First-principles data

KB₄N₄ (P-6m2) by r²SCAN+rVV10 => polarised reflectance contrast ΔR at 1550 nm 88 points
RbB4N4 (P-6m2), wavelength: 1550, thickness: 10 by r2SCAN => polarised reflectance contrast ΔR at 1550 nm 78 points